Simulation summary

Sn4Ge4SeSTe6 [Pm, monoclinic]
functional: HSE06
lattice constant a: 7.344 Å
lattice constant b: 4.242 Å
lattice constant c: 14.85 Å
density: 5.972 g/cm³
mean distance to the nearest neighbour: 2.850 Å
β of the conventional cell: 99.43 °

CuPt-ordered In2AsSb [R3m], at 4 GPa
functional: r2SCAN
lattice constant a: 4.377 Å
lattice constant c: 21.50 Å
density: 5.956 g/cm³
mean distance to the nearest neighbour: 2.638 Å
shortest distance from In to its first shell of neighbours: 2.591 Å
longest distance from In to its first shell of neighbours: 2.770 Å

trigonal Y$_{4}$SnS$_{7}$ [P$\bar{3}$m1], at 1 GPa
functional: r2SCAN+rVV10
lattice constant a: 3.998 Å
lattice constant c: 21.32 Å
density: 3.932 g/cm³
mean distance to the nearest neighbour: 2.706 Å
shortest distance from S to its first shell of neighbours: 2.610 Å
longest distance from S to its first shell of neighbours: 2.911 Å

tetragonal Al$_{3}$Rh$_{2}$ [I4/mmm]
functional: r2SCAN
lattice constant a: 3.100 Å
lattice constant c: 14.25 Å
density: 6.954 g/cm³
mean distance to the nearest neighbour: 2.558 Å
shortest distance from Rh to another atom: 2.534 Å

orthorhombic VBa$_{2}$O$_{3}$H [Immm], at 6 GPa
functional: HSE06
lattice constant a: 3.792 Å
lattice constant b: 3.956 Å
lattice constant c: 13.13 Å
density: 6.314 g/cm³
mean distance to the nearest neighbour: 2.149 Å
shortest distance from V to its first shell of neighbours: 1.896 Å

CO$_{2}$-III [Cmce], +1.5% biaxial strain in the (010) plane
functional: HSE06+D3
lattice constant a: 5.664 Å
lattice constant b: 4.917 Å
lattice constant c: 6.661 Å
density: 1.576 g/cm³
mean distance to the nearest neighbour: 1.162 Å
shortest distance from C to its first shell of neighbours: 1.162 Å
experiment: unstrained CO2 (solid, Pa-3): density 1.56 g/cm³ (solid)

monoclinic CH$_{3}$F [P2$_{1}$/c], at 2 GPa
functional: rVV10
remark: doubtful: the cells may differ in a second way, such as a distortion that only some of them made, so their differences needn't come from the stated change
lattice constant a: 3.882 Å
lattice constant b: 6.762 Å
lattice constant c: 6.258 Å
density: 1.488 g/cm³
change in volume: -13.46 %

GaAlP2 [P3m1]
functional: PBEsol
lattice constant a: 3.847 Å
lattice constant c: 12.66 Å
density: 3.247 g/cm³
mean distance to the nearest neighbour: 2.359 Å